DFT-LDA run on AgSb2Au (space group Cmmm), at 4.5 GPa finished: longest Au bond length in the first coordination shell = 3.133 Å, ΔV/V0 = -4.811 %
DFT (PBEsol) run on caesium lead triiodide (CsPbI3) (space group #221), using the CsPbBr3 cell parameters finished: G_VRH = 12.28 GPa, Young's modulus (Voigt–Reuss–Hill average) = 33.37 GPa, C11 = 95.95 GPa, C12 = 11.27 GPa, C44 = 3.49 GPa
PBE+U run on Sn2NiB2O6 (space group #14) finished: V/N = 13 Å^3/atom
MACE-MPA-0 (machine-learned potential) run on yttrium orthoscandate (YScO3) (space group #140) finished: V/N = 13 Å^3/atom